Simulation summary

[DFT (PBEsol)] CaSnSeS (I-4m2): theoretical energy band gap = 0.00 eV
[HSE06+D3] TiSnSe4 (P2/c), sheet, 2 layers: E_vac − E_VBM = 6.27 eV
[r2SCAN meta-GGA] SrIn2SnO6, (11-20) film, about 11 Å thick (on the ordered crystal's own axes): E_vac − E_VBM = 6.75 eV
[r2SCAN meta-GGA] aluminum diboride (AlB2) (P6/mmm), (10-11) surface, slab thickness = 18.3 Å: mean nearest-neighbour distance = 1.912 angstrom, slab thickness d between the centres of the outermost atoms = 16.60 angstrom, smallest interatomic separation = 1.704 angstrom
[r2SCAN+SOC] TaNbWAl9 (Fmm2), Si substituting for Al (next to 8 Al, 2 Nb, 1 Ta and 1 W), 1 in 27: near-Fermi-level density of states (DOS, window half-width ≈ 0.4 eV) = 0.331 states/eV per atom
[PBE0] Cu2HgSnTe4 (I-42m), S_Te center, 1 out of 16: theoretical widest gap in the density of states around EF = 1.039 eV, theoretical HOMO-LUMO gap = 1.039 eV
[r2SCAN+rVV10] BiAsSe3 (R3m), sheet, 1 layer: mean nearest-neighbour distance = 2.757 angstrom, vertical height h between the lowest and highest atoms = 6.757 angstrom, unit-cell parameter a = 3.939 angstrom
[HISS] AuAlS2 (P2/c), (110) surface, slab thickness = 9.4 Å: theoretical min. direct gap = 2.427 eV
[DFT (PBEsol)] BaAg2Al2 (P4/nmm), (100) surface, 4.6 Å film: E_surf = 0.84 J m⁻²
[DFT (PBEsol)] Na4SnSe4 (P-421c), (101) surface, 10.8 Å film: CBM depth below vacuum = 2.97 eV
[HSE06 hybrid DFT] Ti5Sn, (100) thin film, thickness ≈ 8 Å, Zr substituted for the outermost Ti: near-Fermi-level density of states (DOS, window half-width ≈ 0.2 eV) = 0.702 states/eV per atom
[r2SCAN meta-GGA] Sc3RhGa3Si2 (P-62m), (10-10) surface, 5.7 Å film: near-Fermi-level density of states (DOS, window half-width ≈ 0.2 eV) = 0.508 states/eV per atom